Simulation summary

ωB97X-D3(BJ) predicts that gaseous AlCl(NH2)2⁻ (doublet, anion of: diamidochloroaluminium) (remark: the ion is at best metastable) has a Hirshfeld charge of the aluminum atom of 0.09 e, a Hirshfeld charge of the chlorine atom of -0.41 e, a Hirshfeld q(NH2) per ligand of -0.34 e, a net Hirshfeld spin population at the Al site of 0.77, a net Hirshfeld spin population at the Cl site of 0.07 and a Hirshfeld spin population ρs of each NH₂ ligand of 0.08.